Relaxed structures from a DFT study of CH adsorbed on Al-terminated γ-TiAl(110) precovered with 15.3 Al per nm²

They can include metastable forms and reference structures, such as a clean host or a free molecule. Learned potentials proposed many of the starting structures, and made any amorphous part.

A slab (Al69CHTi36), relaxed in rev-vdW-DF2 with the first 48 atoms held:
107
Lattice="12.1905 0 0 -4.0635 11.2331 0 0 0 25" pbc="T T F"
Al 0 1.404 6
Al 4.064 1.404 6
Al 8.127 1.404 6
Al 0 4.212 6
Al 4.064 4.212 6
Al 8.127 4.212 6
Al 0 7.021 6
Al 4.064 7.021 6
Al 8.127 7.021 6
Al 0 9.829 6
Al 4.064 9.829 6
Al 8.127 9.829 6
Ti 2.032 0 7.404
Ti 6.095 0 7.404
Ti 10.159 0 7.404
Ti 2.032 2.808 7.404
Ti 6.095 2.808 7.404
Ti 10.159 2.808 7.404
Ti -2.032 5.617 7.404
Ti 2.032 5.617 7.404
Ti 6.095 5.617 7.404
Ti -2.032 8.425 7.404
Ti 2.032 8.425 7.404
Ti 6.095 8.425 7.404
Al 0 1.404 8.808
Al 4.064 1.404 8.808
Al 8.127 1.404 8.808
Al 0 4.212 8.808
Al 4.064 4.212 8.808
Al 8.127 4.212 8.808
Al 0 7.021 8.808
Al 4.064 7.021 8.808
Al 8.127 7.021 8.808
Al 0 9.829 8.808
Al 4.064 9.829 8.808
Al 8.127 9.829 8.808
Ti 2.032 0 10.212
Ti 6.095 0 10.212
Ti 10.159 0 10.212
Ti 2.032 2.808 10.212
Ti 6.095 2.808 10.212
Ti 10.159 2.808 10.212
Ti -2.032 5.617 10.212
Ti 2.032 5.617 10.212
Ti 6.095 5.617 10.212
Ti -2.032 8.425 10.212
Ti 2.032 8.425 10.212
Ti 6.095 8.425 10.212
Al -0.008 1.405 11.621
Al 4.071 1.408 11.609
Al 8.132 1.392 11.625
Al -0.006 4.213 11.612
Al 4.069 4.212 11.612
Al 8.127 4.213 11.616
Al -0.007 7.017 11.609
Al 4.071 7.019 11.62
Al 8.122 7.032 11.626
Al 0 9.829 11.615
Al 4.071 9.821 11.624
Al 8.119 9.837 11.624
Ti 2.054 0.016 12.981
Ti 2.027 2.813 12.988
Ti 6.116 2.798 12.999
Ti 10.145 2.82 12.995
Ti 2.036 5.611 12.988
Ti 6.109 5.604 12.995
Ti 10.138 5.627 12.999
Ti -2.046 8.435 13.015
Ti 2.01 8.408 12.981
Ti 2.047 11.223 13.015
Ti 10.136 -0.001 13.064
Ti 6.117 8.425 13.065
Al -0.014 1.418 14.403
Al 4.094 1.419 14.375
Al -0.013 4.222 14.381
Al 4.076 4.203 14.381
Al -0.03 7.007 14.376
Al 4.077 7.007 14.402
Al 0.001 9.829 14.406
Al 4.037 9.794 14.357
Al 8.153 9.864 14.357
Al 8.125 1.407 14.456
Al 8.127 4.213 14.45
Al 8.129 7.019 14.456
Al 2.099 0.114 15.765
Al 2.055 2.849 15.815
Al 6.083 2.753 15.835
Al 10.178 2.891 15.843
Al 6.075 5.539 15.842
Al 2.008 5.578 15.815
Al -2.021 5.676 15.836
Al 1.965 8.312 15.765
Al 10.1 0.187 15.901
Al 6.156 8.243 15.903
Al -2.105 8.471 15.905
Al 2.105 11.191 15.905
Al 4.048 9.466 17.184
C 6.091 9.832 17.201
Al 8.137 10.197 17.183
Al 4.089 1.372 17.3
Al 0.073 1.615 17.329
Al 4.061 4.119 17.301
Al 0.002 4.308 17.302
Al 3.991 6.812 17.328
Al -0.025 7.054 17.3
Al 0.001 9.829 17.3
H 6.095 9.833 18.312

A slab (Al69CHTi36), relaxed in rev-vdW-DF2 with the first 48 atoms held:
107
Lattice="12.1905 0 0 -4.0635 11.2331 0 0 0 25" pbc="T T F"
Al 0 1.404 6
Al 4.064 1.404 6
Al 8.127 1.404 6
Al 0 4.212 6
Al 4.064 4.212 6
Al 8.127 4.212 6
Al 0 7.021 6
Al 4.064 7.021 6
Al 8.127 7.021 6
Al 0 9.829 6
Al 4.064 9.829 6
Al 8.127 9.829 6
Ti 2.032 0 7.404
Ti 6.095 0 7.404
Ti 10.159 0 7.404
Ti 2.032 2.808 7.404
Ti 6.095 2.808 7.404
Ti 10.159 2.808 7.404
Ti -2.032 5.617 7.404
Ti 2.032 5.617 7.404
Ti 6.095 5.617 7.404
Ti -2.032 8.425 7.404
Ti 2.032 8.425 7.404
Ti 6.095 8.425 7.404
Al 0 1.404 8.808
Al 4.064 1.404 8.808
Al 8.127 1.404 8.808
Al 0 4.212 8.808
Al 4.064 4.212 8.808
Al 8.127 4.212 8.808
Al 0 7.021 8.808
Al 4.064 7.021 8.808
Al 8.127 7.021 8.808
Al 0 9.829 8.808
Al 4.064 9.829 8.808
Al 8.127 9.829 8.808
Ti 2.032 0 10.212
Ti 6.095 0 10.212
Ti 10.159 0 10.212
Ti 2.032 2.808 10.212
Ti 6.095 2.808 10.212
Ti 10.159 2.808 10.212
Ti -2.032 5.617 10.212
Ti 2.032 5.617 10.212
Ti 6.095 5.617 10.212
Ti -2.032 8.425 10.212
Ti 2.032 8.425 10.212
Ti 6.095 8.425 10.212
Al -0.004 1.416 11.621
Al 4.068 1.402 11.613
Al 8.123 1.406 11.635
Al -0.002 4.208 11.621
Al 4.068 4.213 11.608
Al 8.123 4.204 11.63
Al 0.002 7.019 11.604
Al 4.07 7.02 11.61
Al 8.124 7.024 11.616
Al 0.001 9.828 11.614
Al 4.064 9.828 11.612
Al 8.13 9.831 11.615
Ti 2.039 0.01 12.99
Ti 10.141 0.013 12.994
Ti 2.056 2.818 12.985
Ti 6.085 2.807 13.011
Ti 2.046 5.616 13.006
Ti 6.091 5.614 13.015
Ti 10.149 5.617 12.967
Ti -2.039 8.416 13.026
Ti 2.027 8.408 12.975
Ti 6.113 8.425 13.027
Ti 2.031 11.229 13.018
Ti 10.147 2.812 13.07
Al 0.022 1.419 14.364
Al 4.071 1.407 14.402
Al 8.109 1.389 14.442
Al 0.019 4.245 14.387
Al 4.062 4.197 14.416
Al 0.026 7.031 14.361
Al 4.073 7 14.388
Al 8.121 7.013 14.397
Al 0.008 9.836 14.42
Al 4.033 9.78 14.361
Al 8.147 9.853 14.396
Al 8.121 4.208 14.462
Al -2.006 5.862 15.725
Al 2.034 0.093 15.821
Al 10.195 2.836 15.803
Al 2.028 2.852 15.815
Al 2.007 8.372 15.782
Al 6.037 10.99 15.762
Al 6.086 2.736 15.858
Al 6.095 5.447 15.857
Al 2.028 5.608 15.864
Al 6.174 8.167 15.907
Al -2.049 8.575 15.872
Al 2.083 11.227 15.896
Al 4.085 9.553 17.222
Al -0.103 1.188 17.254
Al 4.076 1.396 17.313
Al 4.074 4.148 17.321
Al -0.098 4.479 17.258
Al 4.098 6.874 17.319
Al -0.023 7.138 17.309
Al 8.075 9.792 17.298
Al 0.005 9.878 17.322
C 11.076 2.83 17.629
H 10.381 2.824 18.485

A slab (Al69CHTi36), relaxed in rev-vdW-DF2 with the first 48 atoms held:
107
Lattice="12.1905 0 0 -4.0635 11.2331 0 0 0 25" pbc="T T F"
Al 0 1.404 6
Al 4.064 1.404 6
Al 8.127 1.404 6
Al 0 4.212 6
Al 4.064 4.212 6
Al 8.127 4.212 6
Al 0 7.021 6
Al 4.064 7.021 6
Al 8.127 7.021 6
Al 0 9.829 6
Al 4.064 9.829 6
Al 8.127 9.829 6
Ti 2.032 0 7.404
Ti 6.095 0 7.404
Ti 10.159 0 7.404
Ti 2.032 2.808 7.404
Ti 6.095 2.808 7.404
Ti 10.159 2.808 7.404
Ti -2.032 5.617 7.404
Ti 2.032 5.617 7.404
Ti 6.095 5.617 7.404
Ti -2.032 8.425 7.404
Ti 2.032 8.425 7.404
Ti 6.095 8.425 7.404
Al 0 1.404 8.808
Al 4.064 1.404 8.808
Al 8.127 1.404 8.808
Al 0 4.212 8.808
Al 4.064 4.212 8.808
Al 8.127 4.212 8.808
Al 0 7.021 8.808
Al 4.064 7.021 8.808
Al 8.127 7.021 8.808
Al 0 9.829 8.808
Al 4.064 9.829 8.808
Al 8.127 9.829 8.808
Ti 2.032 0 10.212
Ti 6.095 0 10.212
Ti 10.159 0 10.212
Ti 2.032 2.808 10.212
Ti 6.095 2.808 10.212
Ti 10.159 2.808 10.212
Ti -2.032 5.617 10.212
Ti 2.032 5.617 10.212
Ti 6.095 5.617 10.212
Ti -2.032 8.425 10.212
Ti 2.032 8.425 10.212
Ti 6.095 8.425 10.212
Al -0.006 1.408 11.603
Al 4.075 1.401 11.611
Al 8.121 1.401 11.618
Al 0.003 4.216 11.603
Al 4.07 4.214 11.606
Al 8.125 4.216 11.615
Al -0.01 7.03 11.629
Al 4.069 7.017 11.615
Al 8.134 7.034 11.639
Al -0.004 9.823 11.636
Al 4.064 9.821 11.62
Al 8.125 9.828 11.627
Ti 2.026 0.018 12.954
Ti 10.124 0.016 12.994
Ti 2.037 2.81 12.974
Ti 6.102 2.811 12.988
Ti 10.147 2.821 12.998
Ti 2.034 5.614 12.996
Ti 6.109 5.618 13.006
Ti 10.152 5.615 12.968
Ti 2.028 8.408 12.985
Ti 6.124 8.412 13.032
Ti 2.051 11.223 13.038
Ti -2.042 8.443 13.131
Al -0.017 1.418 14.353
Al 4.086 1.418 14.378
Al 8.108 1.405 14.427
Al 0.028 4.199 14.377
Al 4.067 4.198 14.382
Al 8.111 4.2 14.44
Al -0.015 7.001 14.415
Al 4.076 6.997 14.387
Al 4.079 9.783 14.392
Al 8.096 9.874 14.393
Al 8.16 7.013 14.482
Al 0.005 9.838 14.454
Al 2.006 0.076 15.719
Al 10.171 2.726 15.811
Al 2.037 2.848 15.798
Al 6.067 2.783 15.825
Al 10.183 5.468 15.755
Al 2.047 5.582 15.827
Al 6.085 5.562 15.826
Al 2.016 8.37 15.773
Al 6.143 0.003 15.911
Al 6.166 8.336 15.889
Al 6.003 11.217 15.856
Al -2.079 8.417 16.09
Al 4.058 9.623 17.247
Al 8.062 10.02 17.235
Al -0.035 1.436 17.295
Al 4.056 1.484 17.295
Al -0.012 4.121 17.283
Al 4.068 4.21 17.293
Al 0.004 6.76 17.294
Al 4.093 6.937 17.299
Al -0.034 10.059 17.312
C -0.928 8.392 17.814
H -1.527 8.37 18.74

A slab (Al69CHTi36), relaxed in rev-vdW-DF2 with the first 48 atoms held:
107
Lattice="12.1905 0 0 -4.0635 11.2331 0 0 0 25" pbc="T T F"
Al 0 1.404 6
Al 4.064 1.404 6
Al 8.127 1.404 6
Al 0 4.212 6
Al 4.064 4.212 6
Al 8.127 4.212 6
Al 0 7.021 6
Al 4.064 7.021 6
Al 8.127 7.021 6
Al 0 9.829 6
Al 4.064 9.829 6
Al 8.127 9.829 6
Ti 2.032 0 7.404
Ti 6.095 0 7.404
Ti 10.159 0 7.404
Ti 2.032 2.808 7.404
Ti 6.095 2.808 7.404
Ti 10.159 2.808 7.404
Ti -2.032 5.617 7.404
Ti 2.032 5.617 7.404
Ti 6.095 5.617 7.404
Ti -2.032 8.425 7.404
Ti 2.032 8.425 7.404
Ti 6.095 8.425 7.404
Al 0 1.404 8.808
Al 4.064 1.404 8.808
Al 8.127 1.404 8.808
Al 0 4.212 8.808
Al 4.064 4.212 8.808
Al 8.127 4.212 8.808
Al 0 7.021 8.808
Al 4.064 7.021 8.808
Al 8.127 7.021 8.808
Al 0 9.829 8.808
Al 4.064 9.829 8.808
Al 8.127 9.829 8.808
Ti 2.032 0 10.212
Ti 6.095 0 10.212
Ti 10.159 0 10.212
Ti 2.032 2.808 10.212
Ti 6.095 2.808 10.212
Ti 10.159 2.808 10.212
Ti -2.032 5.617 10.212
Ti 2.032 5.617 10.212
Ti 6.095 5.617 10.212
Ti -2.032 8.425 10.212
Ti 2.032 8.425 10.212
Ti 6.095 8.425 10.212
Al -0.009 1.412 11.63
Al 4.076 1.413 11.621
Al 8.123 1.392 11.622
Al -0.016 4.204 11.619
Al 4.073 4.209 11.613
Al 8.132 4.201 11.628
Al -0.018 7.011 11.613
Al 4.071 7.009 11.605
Al 8.136 7.014 11.624
Al -0.006 9.829 11.612
Al 4.069 9.826 11.604
Al 8.129 9.841 11.609
Ti 2.055 0.033 12.991
Ti 10.124 0.011 13.048
Ti 2.035 2.81 13
Ti 6.134 2.795 13.04
Ti 2.021 5.608 12.979
Ti 6.122 5.602 13.015
Ti 10.138 5.593 13.031
Ti -2.052 8.424 13.016
Ti 2.014 8.401 12.957
Ti 6.136 8.408 12.995
Ti 2.043 11.216 13.032
Ti 10.113 2.772 13.073
Al 4.07 9.794 14.318
Al 8.152 9.878 14.332
Al 0.007 1.444 14.395
Al 4.094 1.449 14.396
Al 0.027 4.26 14.384
Al 4.039 4.265 14.374
Al 4.055 7.041 14.351
Al -0.006 7.056 14.382
Al -0.021 9.851 14.38
Al 8.057 1.419 14.528
Al 8.11 4.248 14.493
Al 8.133 7.071 14.461
Al 2.024 8.605 15.742
Al 2.088 0.201 15.834
Al 2.034 2.973 15.842
Al 5.99 3.123 15.824
Al 10.237 3.196 15.837
Al 2.03 5.773 15.813
Al 6.046 5.884 15.839
Al 6.125 8.692 15.806
Al 6.147 0.197 15.925
Al 9.985 0.38 15.917
Al -1.997 5.889 15.885
Al -2.062 8.605 15.885
C 8.051 0.666 16.689
Al 4.027 9.876 17.13
Al 8.004 10.313 17.136
Al 4.07 1.56 17.297
Al -0.052 1.716 17.326
Al 0.049 4.439 17.316
Al 4.014 4.355 17.342
Al 4.032 7.146 17.278
Al 0.042 7.214 17.298
Al 0.079 9.984 17.299
H 8.03 1.391 17.524
